Crystal; Space group; System; Theory; Remark; Substitution energy [eV]
Zn3SSeTe; Pm; point defect Sb(Te) (site 1 of 2), 1 out of 4; r2SCAN; doubtful; 1.61
Cu2ScMg; Fm-3m; point defect Sn(Mg), 1 out of 8; vdW-DF2; doubtful: it includes the strain energy of another functional's geometry; 0.20
cadmium indate (CdIn2O4); I41/amd; point defect Y(Cd), 1 out of 4; PET-OMat-S (machine-learned potential); -; -4.92
ordered Zr0.5Ti0.5TaSi4; C2; point defect Nb(Ta), 1 out of 6; PET-OMat-S (machine-learned potential); -; -0.36
Ru3LaBa4O12; R-3m; point defect Ir(Ru) (site 1 of 2), 1 out of 6; PBEsol; not the ground state; 0.72
TaMg2N3; C2/m; point defect Mo(Ta), 1 out of 6; MACE-MPA-0 (machine-learned potential); -; 2.52
Au3Cu; Pm-3m; Ge substituting for Au, 1 in 24; r2SCAN+D3(BJ)-ATM; -; 0.59
double perovskite WFeLaNaO6; -; point defect Zr(La), 1 out of 4; r2SCAN+rVV10; doubtful: it includes the strain energy of another functional's geometry; 1.78
SnZn2La5; I4/mcm; point defect In(Zn), 1 out of 8; PBEsol; -; -0.55
β-Mn-type Al2Mo3C; -; point defect Zn(Al), 1 out of 16; r2SCAN; doubtful: the cells may differ in a second way, such as a distortion that only some of them made, so their differences needn't come from the stated change; 0.10
MgNaAsO4; I-4; point defect Ge(As), 1 out of 5; PBEsol; -; 1.69
Hf5Si3; P63/mcm; point defect Ru(Si), 1 out of 12; HSE06; -; 1.58